First-principles data

At the r2SCAN+SOC level, Ni3In2Se2 in R-3m, rhombohedral shows a DOS within ~0.2 eV of EF of 0.501 states/eV per atom.
According to GW (G₀W₀@HSE06), NaAgF2 in P21/m (+1% uniaxial strain along [100]) has a theoretical Eg (direct) of 4.637 eV.
According to MACE-MPA-0 (machine-learned potential), TaV5Rh2 in P-4m2, tetragonal has a polycrystalline shear modulus in the Voigt-Reuss-Hill approximation of 85.35 GPa, an E_VRH of 224.6 GPa, an elastic constant C11 of 329.1 GPa, an elastic constant C12 of 157.2 GPa, an elastic constant C13 of 134.0 GPa and an elastic constant C33 of 319.1 GPa.
According to LDA, V2WMoSi4 in Pmm2, orthorhombic has a theoretical band gap Eg of 0.00 eV.
According to HSE06, Cu2InAlS3Se in P1, triclinic has a formation energy of -0.78 eV/atom.
According to mBJ, disodium disulfide in P-1, triclinic has a theoretical Eg (direct) of 3.179 eV.
At the HSE06 level, BeCdHgZnS4 in Pm, monoclinic shows a volume of 21.0 A^3/atom.
According to N12, tetragonal SrTiO3 in I4/mcm (+3.6% shear strain between [110] and [001]) has a lowest q = 0 optical phonon frequency ν_opt (minus sign if imaginary) of -120.7 1/cm.
At the rigid-ion Morse (force field) level, LiNbO3-type zinc tin trioxide in R3c, rhombohedral (+3% strain applied along the [1-100] axis) shows a strain energy per atom of 7.338 meV per atom and a longitudinal stress in uniaxial tension (+) or compression (−) of 7.021 GPa.
At the LDA+U level, Mg3MnSe2Te2 in R3m (remark: not the ground state) shows a volume of 28.6 A^3/atom.
According to PBEsol, LaZrAs2 in R-3m, rhombohedral has a formation energy of -1.36 eV/atom.
According to PBEsol, face-centered cubic palladium ((110) biaxial strain, ε = +1.6%) has an electrical resistivity at 300 K of 8.3 μΩ·cm. Experimentally, unstrained Pd (Fm-3m) has a resistivity of 10.8 μΩ cm (bulk value).